Calculated properties

Calculations on V3Na2Br8 (space group R-3m) with DFT-HSE06 yield a computed band gap of 4.01 eV.